Computed values

SiC (silicon carbide) [P63mc, hexagonal], (0001) SF with the Zhdanov sequence (4,2), 4H, Zhdanov sequence towards the Si face, periodic images of the fault 45 Å apart; DFT-r2SCAN (remark: not checked against measurements); theoretical narrowing of the energy gap E_g: 0.415 eV; ΔE_VBM (E_VBM minus that of the perfect crystal): 0.012 eV; conduction band minimum relative to that of the pristine bulk: -0.403 eV
GaN (gallium nitride) [F-43m, cubic], (111) intrinsic stacking fault, periodic images 44 Å apart; TASK on r2SCAN geometries (remark: not checked against measurements; a shift away from the gap comes only from the repetition); theoretical narrowing of the energy gap E_g: 0.021 eV; ΔE_VBM (E_VBM minus that of the perfect crystal): 0.036 eV; conduction band minimum relative to that of the pristine bulk: 0.015 eV
CdS (cadmium sulfide) [P63mc, hexagonal], (0001) I1 intrinsic stacking fault, 2% biaxial tensile strain in the plane, periodic repeat of 50 Å; TASK on r2SCAN geometries (remark: not checked against measurements); theoretical narrowing of the energy gap E_g: 0.021 eV; ΔE_VBM (E_VBM minus that of the perfect crystal): 0.005 eV; conduction band minimum relative to that of the pristine bulk: -0.016 eV
AlSb (aluminum antimonide) [F-43m, cubic], (111) intrinsic stacking fault, 3% compressive strain normal to the plane, including the work done against the constant normal stress, periodic repeat of 48 Å; HSE06 on r2SCAN geometries (remark: not checked against measurements; a shift away from the gap comes only from the repetition); theoretical narrowing of the energy gap E_g: 0.057 eV; ΔE_VBM (E_VBM minus that of the perfect crystal): -0.006 eV; conduction band minimum relative to that of the pristine bulk: -0.063 eV